According to DFT-r2SCAN, Y$_{2}$Fe$_{2}$Rh$_{2}$IrB$_{4}$ (No. 69) has a V/N of 13.2 Å³/atom.

According to r2SCAN+rVV10, Sr4Sb2N (I4/mmm) has a V/N of 30.9 Å³/atom.